Co$_4$HgTe$_4$ [I4/mmm]
functional: HSE
calculated band gap: 0.00 eV